HSE06-D3(BJ)//r²SCAN+rVV10 predicts that the etch step (*O)2Si(CH3)2 + HF(g) + NH3(g) → (*O)2SiF(CH3) + CH4(g) + NH3(g) (HF replacing CH3, with NH3 as the proton's relay) on amorphous SiO₂ surface bearing 4.1 Si-CH₃ groups per square nanometer (attack on the 1.84 Å bond of the Si with pre-reaction bonds to O (1.64, 1.65 Å) and C (1.84, 1.85 Å), in a cell of 1.45 nm²) (remark: one patch of a glass that a learned potential made; one site of one small amorphous model) has a calculated gap of the thin slab with its surface states (before the step) of 6.96 eV, a highest occupied level of the slab (before the step, relative to vacuum) of -7.94 eV and a lowest unoccupied level of the slab (before the step, relative to vacuum) of -0.98 eV.
r²SCAN+rVV10 gives Hf(NMe2)4 adsorbed on bare TiN(111), ending in Ti (adsorbed as the whole molecule, 0.68 per square nanometre) (remark: the slab's magnetism is unchecked; the slab's magnetism is probably much exaggerated; at best metastable, as a reacted form is lower in r2SCAN+rVV10) a shortest bond from adsorbate N to surface Ti of 2.25 Å, a largest change in Hf-N bond length on adsorption of 0.159 Å, a largest change in C-N bond length on adsorption of 0.024 Å and a largest change in C-H bond length on adsorption of 0.017 Å.
harmonic transition-state theory on r²SCAN+rVV10//rev-vdW-DF2 predicts that Al(CH3)3F* + RuF4* → Al(CH3)2F* + Ru(CH3)F4* on Ru(0001) (remark: the same calculation in rev-vdW-DF2 missed its lab check on barriers; a bond is so stretched that an adsorbate may be little more than its pieces; a pose with a barely broken bond is lower; the path may not begin at the reactant's pose; only an estimate, as no saddle converged; a reactant or product has no intact minimum; further bonds break past the saddle) has a log10 of the forward rate constant in s⁻¹ (200 °C, per site at unit coverages) of -3.5, a log10 of the forward rate constant in s⁻¹ (300 °C, per site at unit coverages) of -0.7 and a log10 of the forward rate constant in s⁻¹ (400 °C, per site at unit coverages) of 1.2.
RPBE on rescaled r²SCAN geometries gives the O-P pair (interstitial O and P on Cu's site) in Cu (Fm-3m) (108-site supercell, 3.98 Å apart, sharing 1 host neighbour, O beside 6 Cu) (remark: not checked against measurements; may not be converged with the k-mesh) a binding energy (positive if they attract) of -0.002 eV.
ωB97M-V//ωB97X-D3(BJ) gives the MoH₂⁻ + O dissociation channel of isolated Mo(O)H₂⁻ (remark: not checked against measurements; a ground state's spin is unsure) a dissociation energy at 0 K of 6.73 eV.
r2SCAN predicts that the (100) surface of CoSi2 (Fm-3m) (fluorite-type structure, 15.9 Å slab, relaxed in the 1×1 cell, cut between atomic planes 1.33 Å apart, with Co outermost on one side and Si on the other) (remark: r2SCAN probably overstates the clean faces' magnetism) has a work function (on the side cut with Co outermost) of 3.81 eV and a work function (on the side cut with Si outermost) of 4.78 eV.
r²SCAN ΔSCF on r²SCAN+rVV10 geometries predicts that a surface Al atom (bonded to F and 4 O, and to N of the adsorbate; 1.7 Å below the adsorbate-free surface's top heavy atom) beside intact adsorbed HNMe2 on amorphous Al₂O₃ surface with F at an areal density of 7.2 atoms/nm² (coverage = 0.90/nm2) (remark: its lab check passed, but had no case like this; one small patch, and a learned potential made the glass; the surface is metastable, as it has a lower form) has a core-level Al 2p3/2 binding-energy shift (relative to the substrate's own line) of 0.41 eV, an initial-state part of the Al 2p3/2 shift (relative to the substrate's own line) of 0.34 eV and a final-state (screening) part of the Al 2p3/2 shift (relative to the substrate's own line) of 0.07 eV.
r2SCAN gives a Pt interstitial defect (Ptᵢ) in beta-gallium(III) oxide (C2/m) (remark: this charge state isn't settled) a Bader charge of the Pt atom (defect charge +5) of 1.87 e, a Bader charge of the Pt atom (defect charge +4) of 1.66 e, a Bader charge of the Pt atom (defect charge +2) of 0.71 e and a Bader charge of the Pt atom (defect charge 0) of -0.12 e.
r²SCAN with semicore states gives an In atom (bonded to 6 O at 2.15 to 2.30 Å) in In-Ga-Zn oxide (amorphous, 4:1:1 metal atomic ratio) (quenched structure 1, no defects) (remark: such values missed their lab check, which had only other elements; a learned potential made the glass) a quadrupole coupling C_Q of ¹¹⁵In of 171 MHz.
r²SCAN-D4//ωB97X-D3(BJ) gives the gas-phase dissociative ionization e⁻ + MoO2Cl(OEt) → MoOCl(OEt) + O⁺ + 2 e⁻ (remark: not checked against measurements) a thermochemical threshold energy at 0 K of 20.33 eV.
ωB97X-D3(BJ) gives gaseous TaOI2 (name: diiodooxotantalum) a Ta-O distance of 1.697 Å, a Ta-I distance (center to ligand) of 2.619 Å, a I-Ta-I angle of 131 degrees and a I-Ta-O angle of 114 degrees.
r2SCAN predicts that Ru diffusing by the vacancy mechanism in TiC (titanium monocarbide) (Fm3̄m) (on the C sublattice, in a pair with one C vacancy) (remark: this method missed its lab check) has an activation energy of diffusion at a fixed vacancy concentration of 1.91 eV.
r²SCAN+rVV10 gives the reaction O-H* + MoO2Cl2 → O-MoO2Cl* + HCl at a full inhibitor layer of butanethiol (bound by BuSH + OH* → C4H9S* + H2O; 2.7 per nm²), less one molecule per cell, on a-TiO₂ slab with 4.1 surface OH per nm² (lateral cell area: 1.46 nm²) (remark: one patch of a glass that a learned potential made) a Bader charge of the reacting O atom at the transition state of -1.12 e, a Bader charge of the reacting H atom at the transition state of 0.48 e, a Bader charge of the reacting Mo atom at the transition state of 2.59 e and a Bader charge of the reacting Cl atom at the transition state of -0.47 e.
HSE06 on r²SCAN geometries predicts that an O atom (bonded to 2 In, 1 Ga and 1 Zn; to 2 In and 2 Zn without the defect; 3.36 Å from the defect) at an O vacancy holding two H (charge +2; as one H on metal and a hydroxyl; the missing O was bonded to 1 In, 1 Ga and 2 Zn; nearest metals Ga at 1.9 Å, Zn at 2.1 Å, Zn at 2.5 Å, In at 2.6 Å and Ga at 3.5 Å) in InGaZnO₄ (amorphous, quench rate = 3 K/ps) (remark: such values missed their lab check; a learned potential made the glass; includes a lasting rearrangement of the glass) has a quadrupole coupling C_Q of ¹⁷O of -2.33 MHz.
ωB97M-V//r²SCAN+rVV10 predicts that hydroxylated monoclinic ZrO₂(1̄11) (4.5 bridging OH per nm²) with adsorbed H₂Se (coverage 0.75 per nm², reacted: split into SeH (on Zr) and H (on O), 1 Se-H bond opened) (remark: not checked against measurements; other products may be lower) has a reactive adsorption energy from the gas (negative if exothermic) of -1.28 eV.
rev-vdW-DF2 predicts that solid In2(C7H8NO)2(Me)4 (C7H8NO has SMILES CC([O-])c1ccccn1) (hypothetical molecular crystal isostructural with its gallium counterpart, space group P2/c, 2 formula units per primitive cell) has a density of 1.753 g/cm³ and a lattice constant along the unique axis of 8.649 Å.
r²SCAN+rVV10 + SOC predicts that Sb atom adsorbed on the surface of a freestanding 1T-PtS₂ monolayer (remark: such values missed their lab check) has a transition level above valence band (+2/+1) of -0.58 eV, a transition level below conduction band (+2/+1) of 2.60 eV, a transition level relative to the vacuum level (+2/+1) of -7.18 eV, a transition level above valence band (+1/0) of 0.49 eV, a transition level below conduction band (+1/0) of 1.53 eV and a transition level relative to the vacuum level (+1/0) of -6.11 eV.
ωB97M-V//ωB97X-D3(BJ) predicts that gaseous IrOI⁺ (doublet, cation of: iodooxoiridium) (remark: a ground state's spin is unsure; spin-contaminated) has an electronic energy of the quartet relative to the doublet of 0.11 eV.
PBEsol ΔSCF on r²SCAN geometries predicts that the O–C complex (O_C–C_Si) in 4H-silicon carbide (4H polytype, charge 0, on the Si site with 4 C at 1.88 to 1.89 Å and the C site with 4 Si at 1.88 to 1.90 Å, atom: O with 3 Si at 1.83 to 1.84 Å, part of the defect) (remark: such values missed their lab check) has a core-level O 1s binding-energy shift (relative to O on C's site at charge +2) of -1.15 eV.
r²SCAN+rVV10 predicts that a full inhibitor layer of aniline (bound by aniline → C6H6N* + H*, opening a bond of the surface) on Si(100)-(2×1), with one H on each dimer atom (1.18 nm² cell, 3.4 molecules per nm²) (remark: this layer may not form) has a highest occupied level of the slab (relative to vacuum) of -5.03 eV and a lowest unoccupied level of the slab (relative to vacuum) of -3.34 eV.
ωB97X-D3(BJ) predicts that gaseous GaMe(OH2) (name: aqua(methyl)gallium) has a zero-point energy of 1.582 eV, a lowest harmonic wavenumber of 122 cm-1 and a highest harmonic wavenumber of 3939 cm-1.
RPBE//r²SCAN+rVV10 gives the reaction 2 N(surface) + 3/2 O2(g) → 3 O(surface) + N2(g) on rearranged form of bare β-Si3N4(0001), after replacing 2 N by 3 O at 4.0 places per nm² (lateral cell area of 1.50 nm²) (remark: not checked against measurements; a rebuilt layer, which a real surface needn't reach; its edge-sharing tetrahedra may be unusually reactive) a mean reaction energy (from zero up to this coverage) of -10.19 eV.
LC-ωPBE-D3(BJ)/SMD//B3LYP-D4 with no outer waters predicts that the aqueous conversion of [WO3(C2H4NO2)(OH)]²⁻ (distorted octahedral, singlet, ligand bound by 1 amine N and 1 carboxyl O) to [WO2(C2H4NO2)(OH)3]²⁻ (octahedral, singlet, ligand bound by 1 amine N) (balanced by liquid water; ligand, in any protonation state: glycinate) (remark: not checked against measurements) has a standard Gibbs energy change at 25 °C of 23.8 kJ/mol.
r2SCAN predicts that β-Ga₂O₃:F (C2/m, [F] = 6.3×10²⁰ cm⁻³, on 1.11% of O sites) (periodic neutral impurity centers of Cs symmetry, first shell of 3 Ga with 1 in tetrahedral coordination, pristine r2SCAN lattice vectors, non-SOC calculation) (remark: the same calculation in HSE06 missed its lab check; another form is close in energy, and other methods may prefer it) has a Fermi level above the valence band edge of 3.759 eV, a rise of the absorption edge of 0.802 eV, an optical effective mass of the electrons of 0.390 m_e and a unscreened plasma energy of 1.50 eV.